crystal	case	functional	remark	result
amorphous InGaZnO_x (In/Ga/Zn molar ratio 5/1/3)	O atom (neighbours In at 2.10 Å (which has 4 O), In at 2.10 Å (5 O), Zn at 2.12 Å (4 O), In at 2.18 Å (5 O); 2.77 Å from the defect) at an O vacancy (charge +1; the missing O was bonded to 4 In; nearest metals In at 1.9 Å, In at 2.1 Å, In at 2.1 Å, In at 2.5 Å and Zn at 3.2 Å)	r2SCAN	not checked against measurements; a learned potential made the glass; the structure isn't a minimum in HSE06; it may ionize in a larger cell; this form is never the stable one in HSE06	¹⁷O a_iso -62.1 MHz; ¹⁷O hyperfine principal value (smallest in magnitude) -52.6 MHz; ¹⁷O hyperfine principal value (intermediate in magnitude) -53.2 MHz; largest-magnitude ¹⁷O A-tensor principal component -80.7 MHz
B₂H₆/MgO(100) adsorption system with a bare substrate	adsorbed without dissociation, 0.71/nm²	rev-vdW-DF2//r2SCAN+rVV10	not checked against measurements; at best metastable, as a reacted form is lower in r2SCAN+rVV10	energy of adsorption, negative when adsorption is favorable -0.27 eV
N-decorated O vacancy near the interface of amorphous Al₂O₃ on amorphous InGaZnO₄	in the amorphous Al₂O₃, 2.0 Å away from interface 1	TASK	one site in one model; includes a wider rearrangement of the stack; the same calculation in HSE06 missed its lab check	E(+3/+2) − EV, with EV of amorphous InGaZnO₄ 1.01 eV
SiH₂I₂/NiSi(010) (Ni/Si-terminated, axis convention b < a < c)	-	detailed balance with unit sticking on optB88-vdW//rev-vdW-DF2	the same calculation in rev-vdW-DF2 missed its lab check on binding energies; some starts fell apart, so it may be short-lived	base-10 logarithm of the desorption rate constant in s⁻¹ at 200 °C 4.9; base-10 logarithm of the desorption rate constant in s⁻¹ at 300 °C 7.0; base-10 logarithm of the desorption rate constant in s⁻¹ at 400 °C 8.5
a-Si₃N₄ with 4.3 NH₂/nm² and 4.3 NH/nm²	H2 adsorbed on a full inhibitor layer of methanesulfonic acid (bound by MeSO3H + NH2* → CH3SO3* + NH3; 3.4 per nm²), supercell area of 1.16 nm²	transition-state theory on rev-vdW-DF2//r2SCAN+rVV10	r2SCAN+rVV10 missed its lab check on layers' densities and losses; one patch of a glass that a learned potential made; the slab has a lower form	base-10 logarithm of the rate constant for desorption of the intact molecule in s⁻¹ at 150 °C 12.9; base-10 logarithm of the rate constant for desorption of the intact molecule in s⁻¹ at 250 °C 12.8; base-10 logarithm of the rate constant for desorption of the intact molecule in s⁻¹ at 350 °C 12.8; base-10 logarithm of the rate constant for desorption of the intact molecule in s⁻¹ at 450 °C 12.7
Zr-substituted Al₃Sc(111) (one Al replaced in the terminating Al/Sc plane)	-	rev-vdW-DF2	this method missed its lab check on pure metals	substitution energy E_sub (Zr on the Al site, elemental solid reference states) 0.87 eV; impurity segregation energy, E(this site) − E(same site type 4.9 Å deep) -0.22 eV
gaseous Zn(OSiMe3)2	name: bis(trimethylsiloxo)zinc	ωB97M-V without VV10//ωB97X-D3(BJ)	-	dipole moment 0.97 D
hydroxylated m-ZrO₂(1̄11) with 4.5 bridging OH/nm²	inhibitor layer of butylphosphonic acid (bound by BuPO3H2 + OH* → PC4H10O3* + H2O), supercell area of 1.33 nm²	optB88-vdW//r2SCAN+rVV10	r2SCAN+rVV10 missed its lab check on layers' densities and losses	saturation packing density, limited by available sites or by a loss of over 1.0 eV in energy gain relative to the first molecule 4.5 molecules per nm²
interstitial H in amorphous In-Ga-Zn oxide (In:Ga:Zn = 1:2:1)	171-atom sample no. 5	DD-PBE0	a learned potential made the glass; not checked against measurements	energy below the CB edge at which the formation energies of the most stable +1 site and the most stable -1 site cross (hydride only for charge -1) 0.09 eV; energy of the conduction band minimum relative to the (+1/-1) transition level, between each charge state's most favourable site 0.39 eV
clean tungsten (110) surface	reaction HfCp(NMe2)3 → Hf(C5H5)(NMe2)2* + NMe2* (HfCp(NMe2)3 = (cyclopentadienyl)tris(dimethylamido)hafnium) at a full inhibitor layer of C6H6 (bound by C6H6 → C6H5* + ½ H2; 2.7 per nm²), supercell area of 1.48 nm²	r2SCAN+rVV10	not checked against measurements; from a constrained structure, not a true saddle; the inhibitors move aside, over an unknown barrier	transition-state energy relative to the separated reactants 2.21 eV; activation barrier from the adsorbed state 3.12 eV; change in transition-state energy on inhibition, inhibited minus uninhibited, most favourable site on each surface 5.18 eV
F-terminated m-HfO₂(1̄11) (18.3 F nm⁻²)	reaction Hf(OCH3)2* + F* + CH3OH(g) → Hf(OCH3)3* + HF(g) at a top Hf atom (originally bonded to already come out onto the surface, 6.3 Å from its site, and has 6 F), after surface restructuring, in a cell of 1.31 nm²	HSE06-D3(BJ)//r2SCAN+rVV10	not checked against measurements; includes a rearrangement of the surface; the surface has many rebuilt forms, and lower ones may exist; the surface is metastable, as it has a lower form	reaction energy of the ligand's uptake 0.16 eV
As-substituted RuAl(110) (one Al replaced in the terminating Al/Ru plane)	-	rev-vdW-DF2	this method missed its lab check on pure metals	ΔE_sub (As from AsH₃(g) − 3/2 H₂(g), Al to Al(s)) -1.09 eV; impurity segregation energy, E(this site) − E(same site type 4.2 Å deep) -0.88 eV